- ZnGaInO4 in P2/m, V_Zn center, Ga and Zn ordered in rows, charge -1, spin 1/2, about Cs symmetry, nucleus: In with 6 O at 2.13 to 2.21 Å, 2.2 Å from the atom with the most spin: DD-PBE0 on HSE06 geometries (remark: this charge is never the stable one) e²Qq/h of ¹¹⁵In 147 MHz, Voronoi spin population of the atom -0.006 electrons
- fluorine-covered α-cristobalite SiO2(101) at 4.9 F atoms/nm², etch step (*O)3SiF + Cl(g) → (*O)2SiClF + *O• (Cl• breaking the Si-O back bond, from the Si side), supercell cross-section 1.63 nm²: r²SCAN+rVV10 (remark: this method missed its lab check on barriers; a lower path may exist; semilocal DFT tends to lower or remove radicals' barriers) E(TS) − E(adsorbed reactants) 1.38 eV, reverse barrier height 0.23 eV, effective activation energy Ea,eff (greatest rise from any state to any later state) 1.38 eV
- AlPtHf in P-62m, r2SCAN-relaxed structure: r²SCAN + spin-orbit coupling Sharvin conductance per unit area through the (0001) plane 0.617 ×10¹⁵ S/m², Sharvin conductance per unit area through the (10-10) plane 0.280 ×10¹⁵ S/m², Sharvin conductance per unit area through the (11-20) plane 0.275 ×10¹⁵ S/m², Sharvin conductance per unit area through the (10-11) plane 0.550 ×10¹⁵ S/m²
- clean Ga-adatom GaN(000-1)-(2×2) surface, reaction H2(g) → H* + H* (dissociative adsorption; H goes to the N rest atom and H to the Ga adatom) at an adatom and the nearest rest atom (bare Ga and bare N), periodic surface cell, 1.05 nm²: HSE06-D3(BJ)//r²SCAN+rVV10 (remark: r2SCAN+rVV10 missed its lab check on barriers) surface reaction barrier from the adsorbed reactant, E_act 0.31 eV, TS energy vs. separated reactants 0.17 eV, activation energy of the reverse reaction 3.24 eV
- dimerized Si0.5Ge0.5(100)-(2×1) with all dimer atoms singly capped by hydrogen, etch step (*Si)Si(OH)3 + H2O(g) + H2O(g) → *SiH + H2O(g) + Si(OH)4(g) (H2O breaking the last Si-Si back bond, with a second H2O as the proton's relay; once the site has reacted with 2 H2O), on the Si atom starting with three Si–O bonds (1.63, 1.64, 1.65 Å) and one Si–Si bond (2.36 Å), rupture of the 2.36 Å bond, 1.22 nm² per cell: HSE06-D3(BJ)//r²SCAN+rVV10 (remark: not checked against measurements; may include the relief of strain in an etched pit; one random arrangement of the alloy) overall reaction energy (isolated reactants to isolated products) -0.92 eV, ΔE (separated reactants → adsorbed products) -1.71 eV, energy change on desorption of both gaseous product molecules 0.78 eV
- cod adsorbed on Rh(211), cod: 1,5-cyclooctadiene: optB88-vdW//rev-vdW-DF2 (remark: the same calculation in rev-vdW-DF2 missed its lab check on binding energies) ΔG_ads (harmonic approximation, 200 °C, 10 Pa) -1.32 eV, ΔG_ads (harmonic approximation, 300 °C, 10 Pa) -1.03 eV, ΔG_ads (harmonic approximation, 400 °C, 10 Pa) -0.74 eV
- amorphous In-Ga-Zn-O (In:Ga:Zn = 3:1:2), O atom (bonded to 1 In and 2 Zn; 3.45 Å from the defect) at an O vacancy (charge +2; the missing O was bonded to 1 In, 1 Ga and 2 Zn; nearest metals Ga at 1.9 Å, In at 2.4 Å, Zn at 2.4 Å, Zn at 2.9 Å and Zn at 3.0 Å): DFT (r2SCAN) (remark: not checked against measurements; a learned potential made the glass; includes a lasting rearrangement of the glass; without the cell's charged background, about 0.2 eV higher per unit of positive charge; with the core hole its sign may differ) initial-state contribution to the O 1s binding energy shift from the average over O atoms in the defect-free film -0.56 eV, initial-state O 1s core-level binding energy shift relative to the same atom in the defect-free structure -0.11 eV
- surface reaction CH3OH(ads) + O(ads) → CH3O(ads) + OH(ads) on Mo(111): harmonic transition-state theory on r²SCAN+rVV10//rev-vdW-DF2 (remark: the same calculation in rev-vdW-DF2 missed its lab check on barriers) log10(k_rev/s⁻¹) at 300 °C, per site at unit coverages 7.7
- solid Fe(tBu-amd)2, molecular crystal, space group Aea2, 2 formula units per primitive cell: r²SCAN-D4//rev-vdW-DF2 (remark: the same calculation in rev-vdW-DF2 missed its lab check on differences between like compounds) static-lattice sublimation energy 120.3 kJ/mol, molar sublimation enthalpy Δ_subH_m(298 K) 114.7 kJ/mol, D4 term of the sublimation energy excluding zero-point and thermal effects 86.0 kJ/mol
- (100) facet of δ-ZnCl2, reaction Zn(THF)* + 2 Cl* → Zn vacancy + ZnCl2(THF)(g) at a top Zn atom (originally bonded to 4 Cl), 1.82 nm^2 surface supercell: r²SCAN+rVV10 (remark: not checked against measurements) etch product desorption energy 2.44 eV
- (111)-stacked superlattice of perovskite-structured SrTiO3 and SrZrO3, layers 1 and 1 cation planes thick, unstressed P21/c cell, pseudo-cubic axes ordered a ≤ b ≤ c: DFT-LDA (remark: the same calculation in r2SCAN+rVV10 missed its lab check; omits the quantum motion that keeps real SrTiO3 non-polar) soft phonon frequency for polarization along a 132 cm^-1, b-axis soft-mode frequency 133 cm^-1, soft-mode frequency ωs in the c direction 133 cm^-1, relative contribution of the soft mode to the lattice dielectric constant along a 0.22, soft-mode share of the b-axis lattice permittivity 0.15, c-axis soft-mode contribution normalized to the c-axis ionic dielectric constant 0.15
- C2H4 on Co/Si-terminated CoSi2(110): RPBE//rev-vdW-DF2 (remark: the same calculation in rev-vdW-DF2 missed its lab check on binding energies) ΔG_ads (harmonic approximation, 200 °C, 10 Pa) 0.42 eV, ΔG_ads (harmonic approximation, 300 °C, 10 Pa) 0.68 eV, ΔG_ads (harmonic approximation, 400 °C, 10 Pa) 0.93 eV
- polar orthorhombic HfO2 with Sn substituting for 6.25% of the cations, single-domain (111) epitaxial film at -2% in-plane biaxial strain, single Hf30Sn2O64 SQS, 1 ∥ long axis, 3 ∥ polarization defined relative to the fluorite phase: DFT (r2SCAN) (remark: not checked against measurements) elastic constant C11 429 GPa, elastic constant C22 430 GPa, elastic constant C33 414 GPa, elastic constant C23 143 GPa, elastic constant C13 129 GPa, elastic constant C12 174 GPa
- Si–Si bond-breaking reaction of NH4⁺/F⁻ with Si(SiH3)F2-SiH3, a cluster model for silicon, in water, 1 M pre-complexed etchant, +3 explicit H2O, associative route, alternative to the lowest route found: ωB97M-V/SMD//B3LYP-D4 (remark: this method missed its lab check; rough, as a constrained structure stands in for a saddle) maximum Gibbs energy rise from the reactants or any minimum to a later transition state at 25 °C 63.0 kJ/mol
- amorphous In-Ga-Zn-O (In:Ga:Zn = 2:1:2), O atom (bonded to 2 In and 2 Zn; to 2 In, 1 Ga and 1 Zn without the defect; 2.80 Å from the defect) at an O vacancy holding one H (charge -1; as H on metal; the missing O was bonded to 2 Ga and 1 Zn; nearest metals Zn at 1.7 Å, Ga at 1.8 Å, Ga at 2.6 Å, Zn at 2.9 Å and In at 3.2 Å): DFT (r2SCAN) (remark: not checked against measurements; a learned potential made the glass; it may ionize in a larger cell; metals trap two of the electrons, and in HSE06 such forms are almost never as stable as charge +1; includes a lasting rearrangement of the glass; without the cell's charged background, about 0.2 eV higher per unit of positive charge; with the core hole its sign may differ) initial-state contribution to the O 1s binding energy shift from the average over O atoms in the defect-free film -0.38 eV, initial-state O 1s core-level binding energy shift relative to the same atom in the defect-free structure -0.39 eV
- gaseous SF2Cl, name: chlorodifluorosulfur: binary-encounter-Bethe (BEB) theory on Hartree-Fock orbitals with an ωB97M-V threshold (remark: not checked against measurements) electron kinetic energy at the ionisation cross-section peak (E_peak) 90 eV
- gaseous C2F3Cl, name: chlorotrifluoroethylene: ωB97M-V without VV10//ωB97X-D3(BJ) electric dipole moment 0.48 D, mean static electronic polarisability 6.34 Å³
- gas-phase reaction Al(CH3CH(CH2)CH3)2(CH2CHCH2) → Al(CH3CH(CH2)CH3)(CH2CHCH2)(CH3) + CH3CHCH2: optB88-vdW//PBE0-D3(BJ) (remark: the same calculation in ωB97M-V missed its lab check on main-group barriers; a bond opens before this saddle, over an unknown barrier) enthalpy of activation at 298 K for a single step 130.9 kJ/mol
- MoCl5 on NH2/NH-covered amorphous Si3N4 (4.3 and 4.3 per nm², respectively), undissociated, 0.86 molecules/nm²: r²SCAN+rVV10 (remark: one small patch, and a learned potential made the glass; the surface is metastable, as it has a lower form) adsorbate net charge from Bader analysis -0.34 e, vacuum level shift upon adsorption 1.48 eV, absolute net spin population of the adsorbate from Hirshfeld analysis 1.04 μ_B
- reaction [Co(H2O)6]²⁺ + C2H6O2 ⇌ [Co(C2H6O2)(H2O)4]²⁺ + 2 H2O in aqueous solution, ligand, in any protonation state: ethylene glycol: r²SCAN-D4/SMD//B3LYP-D4 with no outer waters (remark: the same calculation in ωB97M-V/SMD missed its lab check; the method's mean absolute error on like measurements is 8.8 log units) log₁₀ K_bind (25 °C) 0.4
- gas-phase reaction HfCp2Cl2 + Si(OH)(CH3)(OSiH3)2 → Hf(OSi(CH3)(OSiH3)2)CpCl2 + CpH, second reactant: a molecular model of a silanol beside a methyl; surface modeled: a low-k organosilicate: ωB97X-D3(BJ) ΔrS(298 K, 1 bar) -11.0 J/(mol K), reaction zero-point energy change ΔE_ZPE -3.6 kJ/mol
- H⁻ production by DEA to gas-phase PH2 with PH as the neutral fragment: B2GP-PLYP-D3(BJ)//ωB97X-D3(BJ) (remark: not checked against measurements) thermodynamic threshold energy at 0 K 2.68 eV
- NbCl4⁺ formation from gas-phase NbCl5 (e⁻ + NbCl5 → NbCl4⁺ + Cl + 2e⁻): ωB97M-V//ωB97X-D3(BJ) (remark: not checked against measurements) thermodynamic threshold energy at 0 K 10.65 eV
- surface reaction CH2C(C)C_ads → CHC(C)C_ads + H_ads on single-crystal Ru(10-15): harmonic transition-state theory on rev-vdW-DF2 (remark: this method missed its lab check on barriers) lg(k_fwd/s⁻¹) at 200 °C 3.4, lg(k_fwd/s⁻¹) at 300 °C 5.1, lg(k_fwd/s⁻¹) at 400 °C 6.3, log10(k_rev/s⁻¹) at 300 °C, per site at unit coverages 9.0